First-principles data

Q: What does HSE06 on r²SCAN+rVV10 geometries give for a 5-layer stack of MoS2 in AbA CaC BcB AbA BaB stacking (sites labeled bottom to top, uppercase for anions and lowercase for cations) (remark: not checked against measurements)?
A: The calculated energy band gap is 1.47 eV.

Task: estimate the r²SCAN+rVV10 result for polar orthorhombic (Pca21) Hf0.5Zr0.5O2 with Sc on 6.25% of the cation sites and compensating vacancies on 1.56% of the O sites (clamped to the polar phase's (111) plane at +3% biaxial strain, in its own lowest orientation, one quasi-random Hf15Zr15Sc2O63 cell) (remark: not checked against measurements).
Answer: calculated energy band gap (counting any defect levels) 3.96 eV

Q: What does DD-PBE0 on r²SCAN+rVV10 geometries give for defective SrTiO₃ in the perovskite structure with 1 O vacancy and 2 Sr-site Na per 4 f.u. (most stable of the configurations tested, unstressed, monoclinic Cm) (remark: not checked against measurements)?
A: The calculated energy band gap is 4.41 eV.

Task: estimate the r²SCAN+rVV10 result for antipolar orthorhombic (Pbca) ZrO2 with Y on 12.5% of the cation sites and compensating vacancies on 3.12% of the O sites, with the dopants filling adjacent cation planes in turn, normal to the polar phase's c axis (stress-free, Zr28Y4O62 cell) (remark: not checked against measurements).
Answer: calculated energy band gap (counting any defect levels) 4.09 eV